First-principles data

DFT (PBEsol) predicts that PtAl$_{4}$ intermetallic (I4/mmm) has a bulk modulus of 111 GPa. PET-MAD-S 1.6 (machine-learned potential) gives GaB3Sb3As (Pmm2) a bulk modulus of 91 GPa. DFT (PBEsol) gives Cd$_{2}$ZnSeTe$_{2}$ (Cmc2$_{1}$) a bulk modulus of 48 GPa. PET-MAD-S 1.6 (machine-learned potential) gives the barium zinc gallium germanide BaZn$_{2}$GaGe (I$\bar{4}$m2) a bulk modulus of 53 GPa. SevenNet-0 (machine-learned potential) gives KSr3Zn2 (P4mm) a bulk modulus of 14 GPa. PET-OMAD-S (machine-learned potential) predicts that Ga$_{5}$PBi$_{2}$Sb$_{2}$ (R3m) has a bulk modulus of 48 GPa. PET-OMAD-S (machine-learned potential) gives AlB$_{4}$N$_{5}$ (I$\bar{4}$m2) a bulk modulus of 316 GPa. DFT (PBEsol) gives the calcium lithium arsenide CaLiAs (I4/mmm) a bulk modulus of 44 GPa. PET-OMat-S (machine-learned potential) predicts that the niobium tungsten molybdenum oxide NbWMoO$_{9}$ (P3m1) has a bulk modulus of 143 GPa. hybrid DFT (HSE06) gives the strontium magnesium gold silicide SrMgAu$_{2}$Si$_{2}$ (P$\bar{3}$m1) a bulk modulus of 79 GPa. MACE-MPA-0 (machine-learned potential) gives In4Ge2TeS (I-4) a bulk modulus of 43 GPa. PET-OMAD-S (machine-learned potential) predicts that LaRu$_{2}$BGe$_{2}$ (P4/mmm) has a bulk modulus of 145 GPa. PET-OMat-S (machine-learned potential) gives ordered InP$_{0.5}$Sb$_{0.5}$ (C2/m) a bulk modulus of 50 GPa. hybrid DFT (HSE06) predicts that MoRh$_{2}$Zn intermetallic (P4/mmm) has a bulk modulus of 234 GPa. DFT (LDA) predicts that SbAsO$_{4}$ (I4$_{1}$/a) (remark: doubtful: the cell is unstable against strain in DFT) has a bulk modulus of 146 GPa. DFT (PBEsol) predicts that Sc$_{2}$SbTe (P$\bar{6}$m2) has a bulk modulus of 70 GPa. PET-OMAD-S (machine-learned potential) predicts that the cesium vanadium chloride CsVCl$_{6}$ (R$\bar{3}$) has a bulk modulus of 10 GPa. PET-MAD-S 1.6 (machine-learned potential) predicts that AlGa$_{3}$P$_{2}$Sb$_{2}$ (Pm) has a bulk modulus of 62 GPa. MACE-MPA-0 (machine-learned potential) gives Li2HgGeS2Te2 (C2) a bulk modulus of 24 GPa. DFT (PBEsol) predicts that Ta2Zr3VN6 (P-6m2) has a bulk modulus of 299 GPa. DFT (PBEsol) gives ordered Ga$_{0.5}$Al$_{0.5}$N (R3m) a bulk modulus of 195 GPa. DFT (PBEsol) predicts that the ruthenium phosphide RuP$_{4}$ (C222$_{1}$) has a bulk modulus of 164 GPa. DFT (PBEsol) gives AgMg$_{4}$Zn intermetallic (Cmmm) a bulk modulus of 50 GPa. DFT (PBEsol) gives the iridium selenide Ir$_{3}$Se$_{8}$ (R$\bar{3}$) a bulk modulus of 94 GPa. DFT (PBEsol) gives In$_{3}$Al$_{3}$Sb$_{5}$As (P3m1) a bulk modulus of 49 GPa. PET-OMat-S (machine-learned potential) gives MgSnSbBi (R3m) a bulk modulus of 30 GPa. PET-OMat-S (machine-learned potential) predicts that the cesium gold aluminum hydride Cs$_{2}$AuAlH$_{6}$ (Cm) has a bulk modulus of 7 GPa. GFN1-xTB (tight binding) gives the indium gallium aluminum phosphide InGaAlP$_{3}$ (P3m1) a bulk modulus of 71 GPa. hybrid DFT (HSE06) predicts that the titanium nickel gallium carbide Ti$_{4}$NiGaC$_{2}$ (P$\bar{6}$m2) has a bulk modulus of 170 GPa. PET-OMat-S (machine-learned potential) predicts that the lanthanum rhodium germanide LaRhGe (P4/nmm) has a bulk modulus of 67 GPa. HSE03+SOC predicts that the sodium bismuth tin oxide NaBiSn$_{2}$O$_{6}$ (R3) has a bulk modulus of 130 GPa. DFT (PBEsol) predicts that CaAuAg intermetallic (Imma) has a bulk modulus of 80 GPa.